{"formula": "ErMnIr4", "sg": "F-43m", "xc": "r2SCAN meta-GGA", "remark": "not the ground state", "V/N [A^3/atom]": 16.9}
{"formula": "Cd2MgTe3", "sg": "Imm2", "xc": "DFT (PBEsol)", "V/N [A^3/atom]": 33.9}